Simulation summary

crystal; symmetry; functional; result
C8O4S2; Pca21; r2SCAN+D3(BJ); computed Eg (direct) 1.569 eV
Co1 Cu4 Ni3; Cmm2; optB88-vdW; "density of states within about 0.2 eV of the Fermi energy 1.151 states/eV per atom; spin polarisation near the Fermi level -60.36 %; largest on-site spin moment 1.499 μB"
Ca2 Cu2 O2 S2 Zn1; I4/mmm; MACE-MPA-0 (machine-learned potential); "elastic stiffness constant C44 32.48 GPa; isotropic Poisson ratio (VRH) 0.279; polycrystalline P-wave velocity 5.495 km s⁻¹; speed of sound (shear waves, polycrystal) 3.041 km s⁻¹; Debye temperature (elastic) 410.7 K"
Ga4 N1 P1 Sb2; R3m; PET-MAD-S 1.6 (machine-learned potential); heat of formation -0.05 eV per atom